Simulation summary

β-Si3N4(0001) with 6.0 NH2 and 6.0 NH per nm², reaction N-H* + SiI4 → N-SiI3* + HI (first ligand exchange), 1.50 nm² cell | r2SCAN+rVV10 | length of the new Si-N bond in the product: 1.67 Å